Computed values

ordered SnSi₁.₅Ge₁.₅C (space group R3m), biaxially strained by +1.2% in the (0001) plane; PBEsol; strain normal to the (0001) plane: -0.517 %
cesium sodium cobalt fluoride (Cs₂NaCoF₆) (space group R3̄m), biaxially strained by +0.5% in the (0001) plane; PBEsol; strain normal to the (0001) plane: -0.367 %
Mg2ZnO3 (space group P-3m1), -0.75% biaxial strain in the (0001) plane; PBEsol; strain normal to the (0001) plane: 0.402 %
MgCr₆Al₂GaAs₃ (space group P6̄m2), biaxially strained by +1% in the (0001) plane; PBE; strain normal to the (0001) plane: -0.405 %
potassium zinc phosphide (K₄ZnP₂) (space group R3̄m), biaxially strained by -0.5% in the (0001) plane; PBE; strain normal to the (0001) plane: 0.178 %
In2Al5As5Sb2 (space group R3m), -2% biaxial strain in the (0001) plane; PBE; strain normal to the (0001) plane: 1.053 %
Ti6BSi2 (space group P-62m), +1.6% biaxial strain in the (0001) plane; PBEsol; strain normal to the (0001) plane: -1.293 %
ordered LiTa₀.₅Nb₀.₅O₃ (space group R3), biaxially strained by +1.5% in the (0001) plane; PBE; strain normal to the (0001) plane: -0.376 %